DFT results

r2SCAN molecular dynamics run on reconstructed bare β-Si3N4(0001), one impact of a neutral 25 eV H atom, perpendicular impact aimed 0.1 Å from the highest Si atom, trajectory 0.10 Å from an Si lying 0.6 Å below the top and 1.66 Å from an N at the top, slab temperature 0 K, depth increasing into the slab from zero at the host's highest atom, negative above it (remark: the pseudopotentials make the closest collision's repulsion too low; one trajectory, not a mean) finished: projectile depth after 5.7 fs = -0.76 Å, projectile depth after 6.6 fs = -1.33 Å, projectile depth after 7.6 fs = -1.91 Å, projectile depth after 8.6 fs = -2.49 Å
r2SCAN molecular dynamics run on single-layer MoS2, one impact of a neutral 25 eV Xe atom, along the surface normal, aim point offset 0.1 Å from the uppermost Mo atom, line of flight 1.77 Å from a top-layer S and 1.80 Å from a second top-layer S, substrate at 0 K, depths positive below the host's highest atom, negative above (remark: one trajectory, not a mean) finished: projectile depth after 111.6 fs = -0.34 Å, projectile depth after 196.6 fs = -0.73 Å, projectile depth after 230.5 fs = -1.36 Å, projectile depth after 255.4 fs = -2.00 Å, projectile depth after 303.7 fs = -3.32 Å
r2SCAN molecular dynamics run on bare α-Al2O3(0001), one impact of a neutral 25 eV Ar atom, incident along the normal, aimed at a point 0.1 Å from the highest Al atom, on a line that passes 0.10 Å from Al at the top and 1.61 Å from O 0.1 Å below the top, slab at 0 K, depths below the host's highest atom, negative above it (remark: one trajectory, not a mean) finished: projectile depth after 87.6 fs = -2.20 Å, projectile depth after 108.6 fs = -2.82 Å, projectile depth after 129.6 fs = -3.45 Å, projectile depth after 150.6 fs = -4.07 Å, projectile depth after 171.6 fs = -4.69 Å
r2SCAN molecular dynamics run on F/W(110) with 14.2 F per nm² added to the bare surface, one impact of a neutral 15 eV Ar atom, normal incidence, trajectory passing 1.68 Å from a F atom 1.6 Å above the top and 1.37 Å from a F atom 1.3 Å above the top, slab at 0 K, depth measured down from the host's highest atom, negative above it (remark: one trajectory, not a mean) finished: projectile depth after 71.4 fs = -1.61 Å, projectile depth after 87 fs = -2.17 Å, projectile depth after 101.1 fs = -2.80 Å, projectile depth after 114.6 fs = -3.43 Å, projectile depth after 127.9 fs = -4.06 Å
r2SCAN molecular dynamics run on Mo(110) without adsorbates, one impact of a neutral 25 eV H atom, 0° off-normal, 0 K slab, initial line of flight 0.87 Å from Mo in the top layer and 0.84 Å from Mo at z = 2.1 Å, depth z positive into the slab from the outermost host atom (remark: the slab is thin for this impact; one trajectory, not a mean; leaves out the loss to the electrons, which may be larger) finished: projectile depth after 0.1 fs = -2.71 Å, projectile depth after 1 fs = -2.08 Å, projectile depth after 1.9 fs = -1.45 Å, projectile depth after 2.8 fs = -0.82 Å, projectile depth after 3.8 fs = -0.23 Å, projectile depth after 4.7 fs = 0.26 Å
r2SCAN molecular dynamics run on α-quartz SiO2(0001) with 9.7 geminal silanols per nm², after 9.7 exchanges per nm² of OH for Cl, one impact of a neutral 25 eV Ar atom, incident along the normal, on a line that passes 1.93 Å from Cl 0.7 Å above the top and 0.54 Å from O 1.4 Å below the top, slab at 0 K, depths below the host's highest atom, negative above it (remark: one trajectory, not a mean) finished: projectile depth after 39.6 fs = 0.00 Å, projectile depth after 116.7 fs = 1.35 Å, projectile depth after 228.9 fs = 1.11 Å, projectile depth after 354.8 fs = 0.62 Å, projectile depth after 518.5 fs = 0.25 Å
r2SCAN molecular dynamics run on Si(100)-(2×1), with one Cl on each dimer atom, one impact of a neutral 25 eV Xe atom, incident along the normal, on a line that passes 1.91 Å from Si 1.2 Å below the top and 0.14 Å from Si 2.5 Å below the top, slab at 0 K, depths below the host's highest atom, negative above it (remark: one trajectory, not a mean) finished: projectile depth after 576.7 fs = 2.99 Å
r2SCAN molecular dynamics run on uncovered TiN(100) substrate, one impact of a neutral 25 eV H atom, normal incidence, on a line 1.08 Å from N at the top and 1.12 Å from Ti 0.2 Å below the top, slab at 0 K, depth measured down from the highest host atom, negative above it (remark: the slab is thin for this impact; one trajectory, not a mean; leaves out the loss to the electrons, which may be larger) finished: projectile depth after 68.5 fs = 3.64 Å
r2SCAN molecular dynamics run on Ru(0001) without adsorbates, one impact of a neutral 25 eV Ar atom, 0° off-normal, 0 K slab, initial line of flight 0.77 Å from Ru in the top layer and 1.30 Å from Ru at z = 2.0 Å, depth z positive into the slab from the outermost host atom (remark: one trajectory, not a mean) finished: projectile depth after 37.7 fs = -1.10 Å, projectile depth after 48.3 fs = -1.38 Å, projectile depth after 67 fs = -2.36 Å, projectile depth after 75.8 fs = -2.87 Å, projectile depth after 84.5 fs = -3.39 Å, projectile depth after 102 fs = -4.43 Å
r2SCAN molecular dynamics run on HfO2(-111) (monoclinic, fluorinated, 18.3 F/nm²), one impact of a neutral 25 eV Ar atom, normal incidence, trajectory passing 1.88 Å from a F atom 1.8 Å above the top and 1.18 Å from a F atom 1.2 Å above the top, slab at 0 K, depth measured down from the host's highest atom, negative above it (remark: one trajectory, not a mean) finished: projectile depth after 37.9 fs = -1.18 Å, projectile depth after 71.5 fs = -0.80 Å, projectile depth after 130.7 fs = -1.92 Å, projectile depth after 157.1 fs = -2.49 Å, projectile depth after 184.1 fs = -3.07 Å, projectile depth after 237.9 fs = -4.26 Å
r2SCAN molecular dynamics run on Cl-covered GaN(0001), θ = 0.75 per top Ga atom, one impact of a neutral 25 eV Ar atom, polar angle 0°, aim offset 0.1 Å from the middle of the largest open gap between the top atoms, incoming line 0.89 Å from Ga (0.1 Å below top) and 0.96 Å from N (0.7 Å below top), 0 K substrate, depths below the host's highest atom, negative above it (remark: one trajectory, not a mean) finished: projectile depth after 40.8 fs = -0.94 Å, projectile depth after 42.7 fs = -0.86 Å, projectile depth after 77.6 fs = -1.25 Å, projectile depth after 116.9 fs = -2.51 Å, projectile depth after 155.8 fs = -3.80 Å, projectile depth after 195.1 fs = -5.15 Å
r2SCAN molecular dynamics run on p(2×2) asymmetric-dimer model of clean Ge(100), one impact of a neutral 25 eV Ar atom, arriving at 90° to the surface plane, directed at a point 0.1 Å from the highest germanium atom, line of approach 0.10 Å from top Ge and 1.87 Å from Ge 1.6 Å down from the top, target at 0 K, as the force on the impinging particle reaches its maximum (remark: the slab is thin for this impact; one trajectory, not a mean) finished: projectile position along the inward surface normal, with the highest host atom as zero = -1.34 Å